According to harmonic transition-state theory on optB88-vdW//rev-vdW-DF2, the reaction MoCp2* → Mo(Cp)* + (Cp)* on Si-terminated Mo3Si(110) (remark: the same calculation in rev-vdW-DF2 missed its lab check on barriers) has a log10 of the forward rate constant in s⁻¹ (200 °C) of 12.0, a log10 of the forward rate constant in s⁻¹ (300 °C) of 12.2, a log10 of the forward rate constant in s⁻¹ (400 °C) of 12.4 and a log10 of the backward rate constant in s⁻¹ (300 °C, per site at unit coverages) of 1.4.